First-principles data

* gas-phase reaction MgCp(tBu) → MgCp + tBu: PBE0-D3(BJ) R(Mg-C_LG) in the reactant, LG = leaving group 2.115 angstrom, sum of Wiberg-Mayer bond orders to the leaving ligand 0.54, relaxed force constant of the bond that breaks 143 N/m, Bader charge of the leaving ligand in the reactant -0.74 e, ΔE_elec for dissociation into unrelaxed fragments 238 kJ mol⁻¹
* gas-phase reaction MgCp(nPr) → MgCp + nPr: PBE0-D3(BJ) R(Mg-C_LG) in the reactant, LG = leaving group 2.096 angstrom, sum of Wiberg-Mayer bond orders to the leaving ligand 0.60, relaxed force constant of the bond that breaks 152 N/m, Bader charge of the leaving ligand in the reactant -0.75 e, ΔE_elec for dissociation into unrelaxed fragments 280 kJ mol⁻¹